DFT results

## Ti4N [No. 65], neutral Ti vacancy (14-fold site), 30 atoms/cell
DFT-PBEsol results
DOS within ~0.4 eV of E_F: 0.985 states/eV per atom

## In2Ga6N7Sb [No. 6], neutral In self-interstitial, 32 atoms/cell
DFT-r2SCAN results
DOS within ~0.4 eV of E_F: 0.085 states/eV per atom